First-principles data

| Compound | Method | Remark | Energy of the singlet relative to the quintet [kJ/mol] | Energy of the triplet relative to the quintet [kJ/mol] |
|---|---|---|---|---|
| gaseous Cr(CO)3 | ωB97M-V//PBE0-D3(BJ) | a ground state's spin is unsure | 16.8 | 45.1 |